Formula	Space group	System	Theory	Remark	Result
ordered LiTaSe0.5Te1.5	P3m1	-	r2SCAN	-	hole mass (harmonic mean over directions) 0.731 m_e; shear modulus (Hill average) 39.45 GPa; Young's modulus (Hill average) 96.91 GPa; elastic constant C11 130.6 GPa; elastic constant C12 31.39 GPa
SrCaS2O8	R-3	-	r2SCAN+rVV10	-	hole mass (harmonic mean over directions) 2.815 m_e
elemental nitrogen	P6_3/mmc	biaxial ε_∥ = +2%, (0001) plane	rev-vdW-DF2	doubtful: two programs disagree under rev-vdW-DF2	hole mass (harmonic mean over directions) 3.316 m_e
BaSrRhH5	Imm2	+2.4% uniaxial strain along [100], other dimensions held	PBEsol	-	hole mass (harmonic mean over directions) 1.118 m_e; energy relative to the unstrained cell 1.014 meV/atom; uniaxial stress, positive in tension 1.433 GPa